DFT results

[ωB97M-V/C-PCM//B3LYP-D4] the aqueous cleavage of the Si-Si bond of Si(OH)2-Si on an edge of a ten-atom cage cut from silicon and capped with H, as on a (100) face (a cluster model of silicon) by OH⁻ with N(CH3)4⁺, 3 further explicit waters, etchant at 1 mol/L, its parts already together, associative path (remark: this method missed its lab check; in ωB97M-V/SMD it lies below a neighboring minimum, so is no barrier from that side): free energy of the Si–Si cleavage transition state TS2 at 25 °C relative to the reactants at infinite separation = -9.9 kJ mol⁻¹
[r2SCAN-D4/SMD//B3LYP-D4] Si–N bond cleavage by H3PO4 together with H3O⁺ in the silicon nitride cluster model Si(NHSiH3)F2-NHSiH3 in aqueous solution, explicit solvation by 3 extra waters, 1 molar etchant in preassociated form, associative channel (remark: this method missed its lab check; the vibrations don't confirm a saddle): ΔG of TS2 vs. separated reactants (Si–N cleavage, 25 °C) = 13.3 kJ mol⁻¹
[PBE0-D3(BJ)/SMD//B3LYP-D4] aqueous cleavage of the Sn-O bond of Sn(CH3)(OH)2-OSn(OH)2CH3 (a cluster model of a tin-oxo resist) by oxalic acid, pathway with the entering group first bound to the metal, at 1 M etchant with 3 more explicit waters (remark: this method missed its lab check; the vibrations don't confirm a saddle; includes the metal's uptake of water; the metal may hold too few waters; forms with a further bridge, which can be much lower, were left out): relative free energy of TS2 at 25 °C (Sn-O bond formation, separated reactants taken as zero) = -30.3 kJ mol⁻¹